First-principles data

La2Te2S (space group R-3m) by vdW-DF-C09 => heat of formation -1.68 eV atom⁻¹
Ti3AgGa2 (space group P4/mmm, no. 123) by r²SCAN => heat of formation -0.34 eV atom⁻¹
Pt2Mo-type MoNi2 (space group Immm) by PBEsol => heat of formation -0.11 eV atom⁻¹
InAl3AsSb3 (space group Pm, no. 6) by PBEsol => heat of formation -0.14 eV atom⁻¹
SrCaZnS3 (space group C2/c, no. 15) by MACE-MPA-0+D3(BJ) (machine-learned potential) => heat of formation -1.65 eV atom⁻¹
ZrTa2Rh9 (space group P-3m1, no. 164) by r2SCAN+rVV10 => heat of formation -0.69 eV atom⁻¹
Ba2LaTaO6 (space group R-3) by PBEsol => heat of formation -3.17 eV atom⁻¹
Ag3AuS2 (space group R32, no. 155) by PET-OMAD-S+D3(BJ) (machine-learned potential) => heat of formation 0.04 eV atom⁻¹